## tetragonal Al$_{3}$Fe$_{2}$Ca [P4/mmm], +1.12% shear strain between [110] and [001]
DFT-LDA results
net magnetic moment μ: 0.4 μ_B/atom

## In2CuAgSeS3 [P1]
hybrid DFT (HSE06) results
m$_{e}$*: 0.14 m_0

## monoclinic Bi$_{3}$Al$_{2}$Ga$_{3}$Sb$_{2}$ [C2]
DFT-LDA results
mixing enthalpy with respect to C2 Ga$_{3}$Al$_{2}$Sb$_{5}$ and C2 Ga$_{3}$Al$_{2}$Bi$_{5}$: 4.888 meV per atom

## rhombohedral YLaGeSe [R3m]
WC results
remark: doubtful: it includes the strain energy of another functional's geometry
formation energy per atom: -1.4 eV per atom

## rhombohedral Zn$_{4}$Fe$_{2}$Mn [R-3m]
MACE-MPA-0 (machine-learned potential) results
formation energy per atom: 0.1 eV per atom

## rhombohedral CoRu$_{4}$Mo [R3], +1.6% biaxial strain in the (0001) plane
hybrid DFT (HSE06) results
DOS within ~0.2 eV of E$_{F}$: 0.915 states/eV per atom
elastic strain energy: 11.73 meV per atom
average of the two in-plane principal stresses (tension taken as positive): 8.684 GPa

## rhombohedral Al$_{4}$In$_{3}$As$_{7}$ [R3m]
hybrid DFT (HSE06) results
lowest zone-centre optic mode frequency (negative when imaginary): 31.82 cm^-1

## rhombohedral RhGaF$_{6}$ [R-3]
N12 results
remark: doubtful: it includes the strain energy of another functional's geometry
formation energy per atom: -2.1 eV per atom

## hexagonal Li$_{2}$Ti [P6/mmm]
DFT (r2SCAN) results
mass density: 2.018 g cm⁻³
mean distance to the closest neighbouring atom: 2.493 Å
unit-cell edge length a: 4.851 Å
cell parameter along the c axis: 2.493 Å
mean distance between the lithium site and the 11 closest atoms: 2.889 Å

## Cd5ZnSe3STe2 [Cm]
DFT (PBEsol) results
hole effective mass (harmonic mean over directions): 0.165 m_0
polycrystalline shear modulus in the Voigt-Reuss-Hill approximation: 16.13 GPa
VRH-averaged elastic modulus E: 43.74 GPa
highest zone-center phonon frequency of the computed cell: 261.1 cm^-1
mixing enthalpy with respect to Cm Cd$_{5}$ZnSe$_{4}$Te$_{2}$ and Cm Cd$_{5}$ZnS$_{4}$Te$_{2}$: 1.214 meV per atom
Poisson's ratio (Hill): 0.355

## Fr2MoAuI6 [Fm-3m]
DFT (r2SCAN) results
remark: without LO-TO splitting
highest-frequency Γ mode without LO–TO splitting: 158 cm^-1

## rhombohedral TaLaCa$_{2}$O$_{6}$ [R-3], at 20 GPa
DFT (PBEsol) results
remark: without LO-TO splitting
highest-frequency Γ mode without LO–TO splitting: 851 cm^-1

## MgCdHgTe3 [Cm]
DFT (PBEsol) results
formation energy per atom: -0.4 eV per atom

## rhombohedral Pd$_{4}$W [R-3m]
HISS results
V/N: 15 Å^3/atom

## Ni2In3 [P-3m1], -1% biaxial strain in the (11-20) plane
PBEsol+DMFT results
largest long-lived d-shell local moment in the paramagnetic state: 0.044 Bohr magnetons
max. d-shell μ$_{inst}$: 0.951 Bohr magnetons
quasiparticle mass enhancement 1/Z: 1.204

## WN [Pm-3m], -1% biaxial strain in the (001) plane
LAK results
DOS within ~0.2 eV of E$_{F}$: 0.234 states/eV per atom
elastic strain energy: 7.024 meV per atom
average of the two in-plane principal stresses (tension taken as positive): -9.171 GPa

## rhombohedral RhSrF$_{6}$ [R-3]
hybrid DFT (HSE06) results
remark: doubtful: it relaxed to a cell whose proportions differ from the given one's by over 8%
largest local magnetic moment (spin contribution): 0.689 Bohr magnetons

## tetragonal PoAlGaS$_{4}$ [I-4]
DFT (PBEsol) results
hole effective mass (harmonic mean over directions): 0.749 m_0
polycrystalline shear modulus in the Voigt-Reuss-Hill approximation: 21.19 GPa
VRH-averaged elastic modulus E: 47.81 GPa
highest zone-center phonon frequency of the computed cell: 463.1 cm^-1
mixing enthalpy with respect to I4/m PoAl$_{2}$S$_{4}$ and I4/m PoGa$_{2}$S$_{4}$: 1.564 meV per atom
Poisson's ratio (Hill): 0.128

## hexagonal ZnSrOTe [P6$_{3}$mc]
AM05 results
static k value: 12

## trigonal TePI [P3m1]
rVV10 results
highest zone-center phonon frequency of the computed cell: 282.8 cm^-1

## hexagonal Cu$_{2}$Ba [P6/mmm], on the lattice of BaAu2
r²SCAN+SOC results
theoretical energy gap: 0.0 eV

## Mg2CdZnTe4 [P-4m2], at 6 GPa
DFT (r2SCAN) results
remark: without LO-TO splitting
highest-frequency Γ mode without LO–TO splitting: 329 cm^-1

## triclinic HfAg$_{2}$BaSe$_{3}$S [P1]
PET-OMat-S+D3(BJ) (machine-learned potential) results
transverse acoustic velocity v$_{T}$ in polycrystalline form: 1.401 km s⁻¹
θ$_{D}$ from the mean sound velocity: 156.8 K

## Al2GeSe [I-42d], +3% biaxial strain in the (001) plane
DFT (r2SCAN) results
static k value: 13

## Cd2SnSiAs4 [I-4]
SevenNet-l3i5 (machine-learned potential) results
lowest zone-centre optic mode frequency (negative when imaginary): 46.04 cm^-1

## orthorhombic Pt$_{2}$MoWTa$_{4}$ [Amm2]
DFT (r2SCAN) results
mass density: 17.26 g cm⁻³
mean distance to the closest neighbouring atom: 2.747 Å
unit-cell edge length a: 3.282 Å
lattice parameter b: 6.186 Å
cell parameter along the c axis: 13.21 Å
mean distance between the platinum site and the 8 closest atoms: 2.799 Å

## orthorhombic Pd$_{4}$Ba$_{4}$Te$_{3}$Se [Imm2], +2% biaxial strain in the (010) plane
DFT (r2SCAN) results
elastic strain energy: 9.521 meV per atom
average of the two in-plane principal stresses (tension taken as positive): 2.580 GPa

## monoclinic BiSAt [P2$_{1}$/m]
DFT (PBEsol) results
theoretical energy gap: 1.2 eV

## tetragonal SnGeO$_{4}$ [I4$_{1}$md]
DFT-LDA results
formation energy per atom: -1.9 eV per atom

## tetragonal HfLi$_{4}$S$_{4}$ [I-42m]
DFT (r2SCAN) results
m$_{e}$*: 0.72 m_0

## Sr2Cu [Fm-3m]
DFT (PBEsol) results
formation energy per atom: 0.1 eV per atom

## L12 ZrRh3 [Pm-3m], +3.6% biaxial strain in the (111) plane
DFT-LDA results
remark: without LO-TO splitting
highest-frequency Γ mode without LO–TO splitting: 214 cm^-1